Formula & Case & Method & Remark & Log10 of the rate of crossing the barrier in s⁻¹ (from the gas at 1 Torr, per free site, 250 °C) & Log10 of the rate of crossing the barrier in s⁻¹ (from the gas at 1 Torr, per free site, 600 °C) & Log10 of the rate constant of crossing the barrier in s⁻¹ (from the adsorbed state, 25 °C) & Log10 of the rate constant of crossing the barrier in s⁻¹ (from the adsorbed state, 250 °C) & Log10 of the rate constant of crossing the barrier in s⁻¹ (from the adsorbed state, 600 °C) \\
\hline
Si(100)-(2×1), with one H on each dimer atom & etch step (*Si)2(*SiH)SnF + HF(g) → (*Si)(*SiH)SnF2 + *SiH (HF breaking the Sn-Si back bond; Sn in place of the reacting Si atom), 1.18 nm² cell & transition-state theory on r2SCAN+rVV10 & this method missed its lab check on barriers & -4.9 & -1.6 & -11.0 & -0.7 & 4.8 \\